First-principles data

A neutral vacancy on the zinc sublattice (V_Zn) in LiZn2AlO4 in I-42m, No. 121 (vs. pure elements, 40 atoms/cell) was studied in vdW-DF (remark: doubtful: it includes the strain energy of another functional's geometry), where its E_f equals 6.30 eV.
Within DFT-r2SCAN, W6PdIr in Pm-3, No. 200 is found to have a ρ of 18.59 g cm⁻³, an average nearest-neighbour interatomic distance of 2.560 Å, an a-axis lattice constant of 5.002 Å, an average nearest-neighbor distance around Ir (CN = 12) of 2.792 Å and an average nearest-neighbor distance around Pd (CN = 12) of 2.801 Å.
Within rVV10, HfZrS3Se in C2/m, No. 12 is found to have a bulk modulus of 38 GPa.
BSi2P in I-42d, No. 122 was studied in mBEEF, where its E_form equals -0.19 eV atom⁻¹.
RhAsP in P1 was studied in DFT-r2SCAN, where its a-axis lattice constant equals 5.934 Å, its unit-cell edge length b equals 5.953 Å and its c lattice constant equals 6.024 Å.
A hafnium dopant on a zirconium site (Hf_Zr) (site 1 of 3) in Zr5Ga2C3 in C2/m, No. 12 (1-in-15 replacement) was studied in DFT-r2SCAN, where its a-axis lattice constant equals 5.780 Å, its unit-cell edge length b equals 3.337 Å, its c lattice constant equals 16.91 Å, its average distance from the impurity site to the 6 nearest atoms equals 2.372 Å and its relative variation of the volume per atom equals -0.256 %.
Within DFT-r2SCAN, the (010) face of MgZrNi2 in Amm2, No. 38 (thickness t = 5.0 Å) is found to have an E_surf of 1.76 J m-2.
Within DFT (LDA), a 2D sheet of Zr3S5Te in P31m, No. 157 (1L nanosheet) is found to have a VBM depth below vacuum of 6.10 eV.
Au8Ag3Al2 in Cmmm, No. 65 was studied in MACE-MPA-0 (machine-learned potential), where its lowest ω_opt(Γ) (< 0 if imaginary) equals 26.16 cm⁻¹.
The (100) face of Au6CuIn2 in P42/mnm, No. 136 (thickness t = 8.8 Å) was studied in PET-OMat-S (machine-learned potential), where its E_surf equals 0.62 J m-2.
An antimony dopant on a tin site (Sb_Sn) (next to 2 Si and 2 Sn) in ordered Si0.5Sn0.5 in P1, No. 1 (1-in-16 replacement) was studied in DFT-r2SCAN, where its density of states N(E) averaged over approximately EF ± 0.4 eV equals 0.177 states/eV per atom.
The (100) surface of Hf2Mo3Ge4 in P21/c (12.8 Å film) was studied in HISS, where its density of states N(E) averaged over approximately EF ± 0.2 eV equals 0.391 states/eV per atom.
Within DFT-HSE06, the (010) face of Pb5Sn2Se7 in C2/m, No. 12 (thickness t = 13.4 Å) is found to have a calculated lowest direct band-gap energy E_dir of 1.107 eV.
A zinc dopant on an aluminum site (Zn_Al) (site 1 of 3) in AgAl in P3m1, No. 156 (3.7% Zn doping) was studied in mBEEF, where its density of states N(E) averaged over approximately EF ± 0.4 eV equals 0.290 states/eV per atom.
A neutral Al-on-N antisite (site 1 of 2) in Ti5Al2N3 in R-3m (40-atom cell, from the pure elements) was studied in OFR2 (remark: doubtful: it includes the strain energy of another functional's geometry), where its E_f equals 8.86 eV.
Within DFT-HSE06, a neutral vacancy on the tellurium sublattice (V_Te) (next to 4 Zn) in MgZn2Se2Te in P3m1, No. 156 (simulation box of 48 atoms) is found to have an average outward displacement of the defect's nearest neighbors of -0.117 Å and a largest host-atom relaxation distance of 1.269 Å.
Ti8MnFe5Pd2 in I4/mmm, No. 139 was studied in SevenNet-0 (machine-learned potential), where its bulk modulus equals 175 GPa.
Within HISS, the (010) face of TlFeBr3 in Pnma, No. 62 (thickness t = 3.8 Å) is found to have a magnetic moment per atom of 0.80 μ_B/atom.
The (100) face of BaCoRhGe2 in I-4m2, No. 119 (thickness t = 6.1 Å) was studied in optPBE-vdW (remark: doubtful: it includes the strain energy of another functional's geometry), where its E_surf equals 1.19 J m-2.
Within DFT-PBEsol, Ca2MgZnBi4 in I-4m2 (remark: doubtful) is found to have a density of states N(E) averaged over approximately EF ± 0.4 eV of 0.189 states/eV per atom.
LaPdPb in P-62m, No. 189 was studied in SevenNet-l3i5 (machine-learned potential), where its E_form equals -0.79 eV atom⁻¹.
Within DFT-PBEsol, the (110) face of ZrNb3C2N2 in P4/mmm, No. 123 (thickness t = 6.7 Å) is found to have an E_surf of 1.61 J m-2.
Within DFT-r2SCAN, Ge substituting for C in Si2C in I41/amd (1 in 10) is found to have a ΔE_sub of 0.67 eV.
Within DFT-HSE06, Y6PbGeC2 in Fm-3m, No. 225 (remark: doubtful: it includes the strain energy of another functional's geometry) is found to have an E_form of -0.70 eV atom⁻¹.